{"compound": "K2TlInCl8", "space_group": "I-4", "system": "at 1 GPa", "method": "r2SCAN meta-GGA", "remark": "without LO-TO splitting", "highest optical phonon frequency at Γ [cm^-1]": 320}
{"compound": "In3Al2P4As", "space_group": "R3m, No. 160", "method": "GFN1-xTB (tight binding)", "remark": "without LO-TO splitting", "highest optical phonon frequency at Γ [cm^-1]": 420}
{"compound": "RbVCl6", "space_group": "F-43m", "method": "MACE-MPA-0 (machine-learned potential)", "remark": "without LO-TO splitting", "highest optical phonon frequency at Γ [cm^-1]": 329}
{"compound": "Ag2LuGaSe4", "space_group": "I-4", "method": "PBE0", "remark": "without LO-TO splitting", "highest optical phonon frequency at Γ [cm^-1]": 238}
{"compound": "Cu2CdSiS4", "space_group": "Pmn21, No. 31", "system": "external pressure of 2.5 GPa", "method": "r2SCAN meta-GGA", "remark": "without LO-TO splitting", "highest optical phonon frequency at Γ [cm^-1]": 535}
{"compound": "Ag2CuIn", "space_group": "I4/mmm, No. 139", "method": "PET-OMat-S (machine-learned potential)", "remark": "without LO-TO splitting", "highest optical phonon frequency at Γ [cm^-1]": 150}
{"compound": "SrPbTi2SnO8", "space_group": "Cm, No. 8", "method": "DFT (PBEsol)", "remark": "without LO-TO splitting", "highest optical phonon frequency at Γ [cm^-1]": 653}
{"compound": "CdAl2O4", "space_group": "P-42m, No. 111", "method": "B3LYP", "remark": "without LO-TO splitting", "highest optical phonon frequency at Γ [cm^-1]": 718}
{"compound": "Mn2As", "space_group": "P4/nmm, No. 129", "system": "+3% uniaxial strain parallel to [100]", "method": "r2SCAN meta-GGA", "remark": "without LO-TO splitting", "highest optical phonon frequency at Γ [cm^-1]": 261}
{"compound": "MgAg5", "space_group": "F-43m, No. 216", "method": "r2SCAN meta-GGA", "remark": "without LO-TO splitting", "highest optical phonon frequency at Γ [cm^-1]": 268}
{"compound": "Sc3S2", "space_group": "R-3m", "method": "SevenNet-l3i5 (machine-learned potential)", "remark": "without LO-TO splitting", "highest optical phonon frequency at Γ [cm^-1]": 305}
{"compound": "HfPdCoSi2", "space_group": "I-4m2, No. 119", "method": "PET-OMat-S (machine-learned potential)", "remark": "without LO-TO splitting", "highest optical phonon frequency at Γ [cm^-1]": 520}